Q: What does HSE06 on r2SCAN geometries give for an In atom (bonded to 5 O; 3.90 Å from the defect) at an O vacancy holding one H (charge +1; as H on metal; the missing O was bonded to 1 Ga and 2 Zn; nearest metals Ga at 1.6 Å, Zn at 2.0 Å, Zn at 2.1 Å, Zn at 3.4 Å and Ga at 3.6 Å) in amorphous InGaZnO4 of low density (5.24 g/cm³) (remark: such values missed their lab check, which had only other elements; a learned potential made the glass)?
A: The ¹¹⁵In quadrupole coupling C_Q (eQV_zz/h) is -172 MHz.

Q: What does LAK on r2SCAN geometries give for an In atom (bonded to 4 O; 3.81 Å from the defect) at an O vacancy (charge 0; the missing O was bonded to 2 Ga and 1 Zn; nearest metals Ga at 1.6 Å, Ga at 1.6 Å, Zn at 2.4 Å, Zn at 3.2 Å and Zn at 3.6 Å) in amorphous InGaZnO_x (In/Ga/Zn molar ratio 1/1/2) (remark: such values missed their lab check, which had only other elements; a learned potential made the glass)?
A: The ¹¹⁵In quadrupole coupling C_Q (eQV_zz/h) is -180 MHz.

Q: What does HSE06 on r2SCAN geometries give for an In atom (with a share of the trapped electrons; neighbours O at 2.11, 2.18, 2.21 and 2.28 Å; nearest metal In at 3.02 Å; 1.96 Å from the defect) at an O vacancy (charge 0; the missing O was bonded to 3 In and 1 Zn; nearest metals In at 2.0 Å, In at 2.0 Å, In at 2.7 Å, Zn at 2.7 Å and Zn at 2.9 Å) in amorphous In-Zn-O with In:Zn = 1:3 (remark: such values missed their lab check, which had only other elements; a learned potential made the glass; it may ionize in a larger cell)?
A: The ¹¹⁵In quadrupole coupling C_Q (eQV_zz/h) is 232 MHz and the quadrupolar asymmetry is 0.46.

Task: estimate the DFT-r2SCAN result for an In atom (bonded to 5 O and 1 H; to 6 O without the defect; 2.04 Å from the defect) at an O vacancy holding one H (charge +1; as H on metal; the missing O was bonded to 1 In, 1 Ga and 1 Zn; nearest metals Zn at 1.7 Å, In at 2.1 Å, Ga at 2.5 Å, Ga at 3.0 Å and Zn at 3.6 Å) in amorphous InGaZnO_x (In/Ga/Zn molar ratio 2/1/1) (remark: such values missed their lab check, which had only other elements; a learned potential made the glass; includes a lasting rearrangement of the glass).
Answer: ¹¹⁵In quadrupole coupling C_Q (eQV_zz/h) -134 MHz and quadrupolar asymmetry 0.81